Calculated properties

Ag2ZnF4 [I-4] by r2SCAN+SOC (remark: doubtful) -> direction-averaged hole mass mh (harmonic mean) 7.937 m₀